Calculated properties

wurtzite gallium nitride, Ni_Ga, charge -1, spin 1, about C1 symmetry, nucleus: Ga with 4 N at 1.90 to 1.96 Å, 3.17 Å from the atom with the most spin; r²SCAN on HSE06 geometries; quadrupole coupling eQVzz/h of ⁶⁹Ga: -12.1 MHz; net spin on the atom (in its Voronoi cell): 0.003 electrons